Computed values

At the PET-OMat-S+D3(BJ) (machine-learned potential) level, the Ga_{Hg} defect (site 1 of 2) in trigonal Hg₂Zn₄S₅Se (space group P3m1, #156) (1/6 substitution) shows a substitution energy E_sub of -0.94 eV.
At the r2SCAN level, the (110) surface of half-Heusler TaCoSn (space group F-43m) (8.3 Å film) shows an electron affinity of 4.39 eV.
At the HSE06 level, orthorhombic RbAu₂PSe₄ (space group I222, #23) shows an a-axis length of 6.437 Å, a lattice parameter b of 8.527 Å, a unit-cell edge length c of 9.014 Å, a ρ of 5.546 g/cm^3, a mean NN distance of 2.464 Å and a separation of the closest pair of atoms of 2.233 Å.
At the MACE-MPA-0 (machine-learned potential) level, trigonal BaTa₂O₆ (barium metatantalate) (space group P3̄1m, #162) shows a G_VRH of 39.76 GPa, an aggregate Young's modulus Y (VRH) of 103.5 GPa, a C11 of 208.3 GPa, a C12 of 106.4 GPa, a C13 of 37.79 GPa and a C33 of 94.15 GPa.
At the rev-vdW-DF2 level, a (010) slab of orthorhombic Mg₅VRh₆ (space group Cmmm, #65) (6.5 Å thick layer) shows a calculated band gap of 0.00 eV.
At the PBEsol level, trigonal AuAg₂In (space group P3̄m1, #164) shows a θD from elastic constants of 164.9 K.
According to r2SCAN, a (110) slab of tetragonal Y₃NbRu₄ (space group P4/mmm, #123) (6.9 Å thick layer) has an electron work function of 3.88 eV.
According to MS-PBEl, the neutral V_{In} defect (site 3 of 6) in monoclinic In₆GaTe₄Se₃ (space group Cm, #8) (42-atom host supercell) has a DOS near EF (about ±0.4 eV) of 0.351 states/eV per atom.
According to HSE06, a (110) slab of tetragonal Sc₂NbZn (space group P4/mmm, #123) (4.3 Å thick layer) has a DOS near EF (about ±0.2 eV) of 0.640 states/eV per atom.
According to GW (G₀W₀@HSE06), orthorhombic Ca₂MgAsSb (space group Cmc2₁, #36) has a calculated band gap of 1.96 eV.
According to PET-OMat-S (machine-learned potential), the neutral V_{N} defect (site 3 of 5) in monoclinic Hf₅TiCN₅ (space group Pm, #6) (relative to the pure elements, supercell of 24 atoms) has an E_form of 3.20 eV.
At the LDA level, a (001) slab of monoclinic RuO₂ (ruthenium dioxide) (space group C2/m, #12) (10.8 Å thick layer) shows an electron work function of 5.81 eV. When RuO2 (P42/mnm) is measured, the work function is 5 eV.
According to LDA, a two-dimensional crystal of rhombohedral InGeTe₃ (space group R3̄, #148) (N = 2 layers) has an electron affinity of 4.78 eV.
At the HSE06 level, a slab model of the (100) surface of ScGeO (≈7-Å-thick layer, indices in the ordered crystal's lattice basis) shows a calculated band gap of 0.00 eV.
At the LDA level, a (100) slab of orthorhombic MoRuAl₄ (space group Cmmm, #65) (9.0 Å thick layer) (remark: doubtful: it includes the strain energy of another functional's geometry) shows a γ_surf of 1.85 J/m².
At the PBEsol level, the neutral V_{La} defect (18-fold site) in hexagonal LaPdNi₃B (space group P6/mmm, #191) (relative to the pure elements, supercell of 36 atoms) shows an E_form of 3.18 eV.